First-principles data

Within LDA on r2SCAN+rVV10 geometries, an m-ZrO₂ (-101) slab in vacuum (P21/c, 8 cation layers) (double-sided H₂O adsorption, 4 per side per 35 Å² cell) (remark: not checked against measurements; some molecules are loosely bound and turn easily; sensitive to the arrangement of H) is found to have an absolute vacuum-level difference between the two surfaces of 0.00 eV.

a free-standing (-101) film of 8 cation layers cut from monoclinic (P21/c) HfO2 (with 3 HF taken up on each face per 35 Å² cell) was studied in r2SCAN+rVV10 (remark: not checked against measurements; sensitive to the arrangement of H), where its absolute vacuum-level difference between the two surfaces equals 0.00 eV and its shift in bulk-based ionization potential from the bare-slab value (averaged over both surfaces) equals 0.97 eV.

Within r2SCAN on r2SCAN+rVV10 geometries, a free-standing (001) film of 6 cation layers cut from monoclinic (P21/c) Hf0.5Zr0.5O2 (Hf and Zr in alternate planes, with 1 × (O replaced by NH) on each face per 27 Å² cell) (remark: not checked against measurements; sensitive to the arrangement of H) is found to have an absolute vacuum-level difference between the two surfaces of 0.13 eV.